First-principles data

crystal; system; functional; net spin on all the Ge atoms [electrons]; net spin on all the O atoms [electrons]; net spin on all the Zn atoms [electrons]
rutile germanium(IV) oxide; substitutional Zn impurity at the Ge site, charge -1, spin 1/2, about D2h symmetry; r2SCAN on HSE06 geometries; -0.02; 0.83; 0.19